At the HSE06 level, a Cu_Si center in diamond cubic silicon (space group Fd-3m, #227) (charge +1, spin 1, about C3v symmetry, nucleus: Si with 4 Si at 2.36 Å, 7.7 Å from the atom with the most spin, mean of 6 alike) (remark: the ground state is unsure; the isotropic part lacks core polarization) shows a principal ²⁹Si hyperfine value (smallest in size) of -0.97 MHz, a principal ²⁹Si hyperfine value (middle in size) of -1.10 MHz and a principal ²⁹Si hyperfine value (largest in size) of -3.98 MHz.